First-principles data

compound; symmetry; case; theory; remark; result
amorphous In-Ga-O with In:Ga = 3:1; -; In atom (bonded to 6 O at 2.09 to 2.28 Å), pristine structure from quench run 1; r2SCAN with semicore states; "such values missed their lab check, which had only other elements; a learned potential made the glass; the sign means little, as η is near 1"; ¹¹⁵In quadrupolar coupling constant C_Q -149 MHz
Ta(NH₂)I₂(ads) → Ta(NH₂)I(ads) + I(ads) on ε-TaN(10-11) (N termination); -; -; rev-vdW-DF2; this method puts whole depositions too far uphill; reaction energy relative to isolated adsorbed species, without coadsorbate interactions -0.53 eV
TiB₂; P6/mmm, No. 191; nickel replacing boron; optB86b-vdW on r2SCAN geometries; "not checked against measurements; may not be converged with the cell's size"; dissolution energy of Ni with elemental bulk Ni and B as reference states 3.01 eV
alpha-quartz SiO₂; P3₂21, No. 154; phosphorus replacing silicon complexed with arsenic replacing silicon, charge -1, spin 1/2, about C1 symmetry, nucleus: Si with 4 O at 1.59 to 1.63 Å, 3.11 Å from the atom with the most spin; PBEsol on HSE06 geometries; "this charge is never the stable one; the isotropic part lacks core polarization"; "isotropic ²⁹Si hyperfine parameter A_iso -16.1 MHz; b(²⁹Si) (A∥ = a + 2b) -1.43 MHz"
amorphous Al2O3 with 7.2 OH per nm²; -; "reaction [C4H9O3P]H* + MoCl5 → [C4H9O3P]MoCl4* + HCl at a full inhibitor layer of butylphosphonic acid (bound by BuPO3H2 + OH* → PC4H10O3* + H2O; 5.4 per nm²), 1.11 nm² cell, gas at 10 Pa"; transition-state theory on HSE06-D3(BJ)//r2SCAN+rVV10; "not checked against measurements; from a constrained structure, not a true saddle; one patch of a glass that a learned potential made; the reference layer relaxed to a lower form; the slab has a lower form; the true top may be higher; with estimated vibrations"; "activation energy of the reaction from the adsorbed state, from the local Arrhenius slope at 400 °C 1.78 eV; log10 of the rate constant from the adsorbed state in s⁻¹ at 400 °C -3.0; log10 of the probability of reaction per gas-surface collision at 400 °C -16.0"
gaseous Mo(OAc)3; -; name: tris(acetato)molybdenum; ωB97X-D3(BJ); -; "Hirshfeld charge q(Mo) 0.68 e; Hirshfeld charge on each acetato ligand -0.23 e; Hirshfeld spin population on the Mo atom 2.61; Hirshfeld spin population on each acetato ligand 0.13"
(2×1) Si(100) with H on every dimer atom, one each; -; "etch step H2O2(g) → H2O (near the surface, with no covalent bond to it) + O (on its neighbour Si and the site's own Si), with the surface's Si-Si (the named bond) parted (the first reaction of H2O2 near the Si-Si back bond of (*Si)2SiF2; once the site has reacted with 1 HF), lateral cell area of 1.18 nm²"; transition-state theory on rev-vdW-DF2//r2SCAN+rVV10; "r2SCAN+rVV10 missed its lab check on barriers; another bond may react more easily"; "log10(rate/s⁻¹) per free site, from the gas at 1 Torr and 25 °C 0.2; log10(rate/s⁻¹) per free site, from the gas at 1 Torr and 250 °C 1.0; log10(rate/s⁻¹) per free site, from the gas at 1 Torr and 600 °C 1.6; log10 k_ads→TS (s⁻¹) at 25 °C, adsorbed state as reactant 6.5; log10 k_ads→TS (s⁻¹) at 250 °C, adsorbed state as reactant 8.9; log10 k_ads→TS (s⁻¹) at 600 °C, adsorbed state as reactant 10.2"
H_O defect, a single H in place of O, in a-InGaZnO₄; -; 47 electron-trapping sites sampled, Fermi level at the CBM; DFT-HSE06; "a learned potential made the glass; not checked against measurements"; fraction of sites with thermodynamically stable charge state +1 100 %
clean Ru(0001) surface; -; "reaction HfCp(OMe)3 → Hf(C5H5)(OMe)2* + OMe* (HfCp(OMe)3 = (cyclopentadienyl)trimethoxohafnium) at a full inhibitor layer of butanethiol (bound by BuSH → C4H9S* + ½ H2; 5.7 per nm²), in-plane cell area 1.57 nm², pressure of the gas 10 Pa"; transition-state theory on optB88-vdW//r2SCAN+rVV10; "not checked against measurements; a structure isn't fully relaxed; from a constrained structure, not a true saddle; with estimated vibrations"; log10 of the rate constant from the adsorbed state in s⁻¹ at 250 °C -53.4
amorphous InGaZnO_x (In/Ga/Zn molar ratio 4/1/1); -; O atom (neighbours Ga at 1.97 Å (which has 5 O), Zn at 2.12 Å (5 O), In at 2.19 Å (5 O), In at 2.23 Å (6 O)), pristine structure from quench run 4; DFT-r2SCAN; "not checked against measurements; a learned potential made the glass"; initial-state chemical shift of the O 1s binding energy from its mean in the defect-free film 0.17 eV
amorphous InGaZnO_x (In/Ga/Zn molar ratio 5/1/3); -; "O atom (bonded to 3 In and 1 Zn; 3.32 Å from the defect) at interstitial H (charge +1; as a hydroxyl; nearest metals Zn at 2.2 Å, Ga at 2.5 Å, In at 2.7 Å, In at 2.7 Å and In at 2.7 Å)"; HSE06 on r2SCAN geometries; "such values missed their lab check; a learned potential made the glass; the structure isn't a minimum in HSE06"; ¹⁷O quadrupole coupling constant (C_Q) 1.98 MHz
free pair of neutral yttrium and cadmium atoms; -; head-on approach along the lowest potential curve found, at the stated c.m. energy; scalar-relativistic CCSD(T); not checked against measurements; "minimum internuclear distance at a collision energy of 3 eV 2.196 Å; minimum internuclear distance at a collision energy of 10 eV 1.825 Å; minimum internuclear distance at a collision energy of 30 eV 1.503 Å; minimum internuclear distance at a collision energy of 100 eV 1.182 Å; minimum internuclear distance at a collision energy of 300 eV 0.928 Å; minimum internuclear distance at a collision energy of 1000 eV 0.688 Å"
free pair of neutral neon and vanadium atoms; -; lowest-energy electronic solution found; scalar-relativistic r2SCAN; -; "energy of the highest occupied orbital at an internuclear distance of 0.4 Å -2.84 eV; energy of the highest occupied orbital at an internuclear distance of 0.45 Å -4.22 eV; energy of the highest occupied orbital at an internuclear distance of 0.5 Å -4.09 eV; energy of the highest occupied orbital at an internuclear distance of 0.6 Å -3.32 eV; energy of the highest occupied orbital at an internuclear distance of 0.7 Å -2.71 eV; energy of the highest occupied orbital at an internuclear distance of 0.8 Å -4.04 eV"
SiH2(NEt2)2 adsorbed on hydroxylated rutile SnO2(110), with 4.7 terminal OH and 4.7 bridging OH per nm²; -; molecular adsorbate, areal density 0.58 nm⁻²; HSE06-D3//r2SCAN+rVV10; "not checked against measurements; the gap nearly closes, so it's sensitive to the cell and method; depends on the slab's thickness; at best metastable, as a reacted form is lower in r2SCAN+rVV10"; electronic adsorption energy ΔE_ads, exothermic negative -0.92 eV
TiCl* -> Ti* + Cl* on TiN(100) terminated by both N and Ti; -; -; RPBE//rev-vdW-DF2; -; activation energy (E_a) relative to the adsorbed reactant state 1.15 eV
cubic diamond (C); -; hydrogen interstitial complexed with substitutional boron, lowest-energy structure taken separately for each charge; DFT-r2SCAN; -; "Ω_rel at q = 0 4.4 Å^3; lowest (most negative or least positive) strain derivative of the formation energy among defect orientations, (001) biaxial tension, q = 0 -233 meV/%; largest (most positive or least negative) strain derivative of the formation energy among defect orientations, (001) biaxial tension, q = 0 -201 meV/%; lowest slope of formation energy vs. tensile strain among defect orientations, uniaxial stress along [110], charge 0 -144 meV/%; maximum ∂E_form/∂ε over orientations, uniaxial tension along [110] with lateral relaxation, charge state 0 -86 meV/%"
CHCCC* dissociation into CHC* and C2* on Mo(110); -; -; RPBE//rev-vdW-DF2; not checked against measurements; reaction energy relative to isolated adsorbed species, without coadsorbate interactions -0.98 eV
clean W(110) surface; -; "reaction [S]* + Zr(NMe2)4 → NMe2* + [S]Zr(NMe2)3* (Zr(NMe2)4 = tetrakis(dimethylamido)zirconium) at a full inhibitor layer of butanethiol (bound by BuSH → C4H9* + S* + ½ H2; 2.7 per nm²), in-plane cell area 1.48 nm², pressure of the gas 10 Pa"; transition-state theory on optB88-vdW//r2SCAN+rVV10; "not checked against measurements; from a constrained structure, not a true saddle; the product can fall back, so it assumes a further step that takes 1 s; with estimated vibrations"; "common logarithm of the net per-site reaction rate in s⁻¹ at 150 °C, competition from other reactions ignored -12.2; common logarithm of the net per-site reaction rate in s⁻¹ at 250 °C, competition from other reactions ignored -13.8; common logarithm of the net per-site reaction rate in s⁻¹ at 350 °C, competition from other reactions ignored -14.9"
Os; P6₃/mmc, No. 194; free-standing wire, 0.64 nm across and running along [0001],, 10 atoms/cell; PBEsol on rescaled r2SCAN geometries; not checked against measurements; "E − E_bulk per atom at 0 K 2.379 eV atom⁻¹; excess energy normalized by the nominal surface area at 0 K 4.39 J m-2"
gaseous WHF4; -; -; PBE0-D3(BJ); -; "W-H bond length (central atom to ligand) 1.671 Å; shortest W-F bond length (center to ligand) 1.810 Å; upper end of the range of central W to ligand F distances 1.886 Å; IAO charge on the central W 1.93 e; Bader charge of the central W atom 2.77 e"
Ta,N-codoped t-ZrO₂ (P42/nmc) with 6.25% Ta on the cation sublattice and 3.12% N on the anion sublattice; -; cell and ions relaxed to zero stress, single Zr₃₀Ta₂O₆₂N₂ SQS cell; r2SCAN+rVV10; not checked against measurements; mean optical dielectric constant 5.22
gas-phase dissociative electron attachment e⁻ + NiH(dmap) → NiH + dmap⁻; -; dmap: 1-dimethylamino-2-propoxo; PBE0-D3(BJ)//ωB97X-D3(BJ); not checked against measurements; thermochemical threshold E_th(0 K) 1.92 eV
gaseous SiCl(OH)2⁻; -; singlet, anion of: chlorodihydroxosilicon; ωB97X-D3(BJ); -; "zero point energy (ZPE) 0.775 eV; min. harmonic vib. freq. 60 cm-1; maximum harmonic wavenumber ν̃_max 3863 cm-1"
IrO(CH₂CHCH₂)(ads) on Ir(111); -; -; RPBE//rev-vdW-DF2; the same calculation in rev-vdW-DF2 missed its lab check; reaction energy to form it from solid iridium and gaseous CH₄, H₂O and H₂ 4.73 eV
surface decomposition of AlBrI₃* to AlI₃* + Br* on the Al termination of Al₃Ti(110); -; -; optB88-vdW//rev-vdW-DF2; the same calculation in rev-vdW-DF2 missed its lab check; activation energy (E_a) relative to the adsorbed reactant state 0.91 eV
amorphous InGaZnO_x (In/Ga/Zn molar ratio 2/1/1); -; O atom (bonded to 2 In and 2 Ga at 1.99 to 2.17 Å), pristine structure from quench run 2; r2SCAN with semicore states; "such values missed their lab check; a learned potential made the glass"; ¹⁷O quadrupole coupling constant (C_Q) 1.94 MHz
Ir in place of one Sc atom 2.6 Å below the Al/Sc-terminated Al3Sc(111) surface; -; -; BEEF-vdW on rescaled rev-vdW-DF2 geometries; the same calculation in rev-vdW-DF2 missed its lab check on pure metals; "energy to replace one scandium atom with iridium using the elemental solids as reservoirs 0.63 eV; impurity segregation energy, E(this site) − E(same site type 4.9 Å deep) -0.67 eV"
zinc-blende InAs; F-43m, No. 216; boron replacing indium, electrically neutral; DFT-PBEsol; -; distance between B and its 4 nearest As neighbours 2.18 Å
amorphous In-Ga-Zn oxide (In:Ga:Zn = 2:1:3); -; O atom (bonded to 1 In, 1 Ga and 1 Zn at 1.87 to 2.03 Å), defect-free, quenched sample 2; HSE06 on r2SCAN geometries; "such values missed their lab check; a learned potential made the glass"; ¹⁷O quadrupole coupling constant (C_Q) 5.44 MHz
a 3-atom Ag cluster on 4H-SiC(0001), with one H on each top Si atom; -; lowest form found, unreacted with the surface; DFT-PBEsol; the same calculation in r2SCAN+rVV10 missed its lab check; "cluster binding energy per atom vs. separated adatoms on the surface (positive = bound) 0.94 eV; E_detach (one atom to an isolated adatom) 1.07 eV; energy per atom relative to the bulk metal 1.74 eV; cohesive energy per atom of the adsorbed cluster, including its bonding to the surface, vs. free atoms (positive = bound) 1.34 eV"
the gas-phase dissociative ionization e⁻ + PbF2 → PbF⁺ + F + 2 e⁻; -; -; r2SCAN-D4//ωB97X-D3(BJ); not checked against measurements; thermochemical threshold E_th(0 K) 12.08 eV
BN; F-43m; in tension along [100], other stresses relaxed; DFT-r2SCAN; past the first instability in r2SCAN; "transverse strain ε_[010] under an applied tensile strain of 42.5% 1.3 %; transverse strain ε_[010] under an applied tensile strain of 45% 1.7 %; transverse strain ε_[010] under an applied tensile strain of 47.5% 2.1 %; transverse strain ε_[010] under an applied tensile strain of 50% 2.6 %; transverse strain ε_[010] under an applied tensile strain of 52.5% 3.1 %"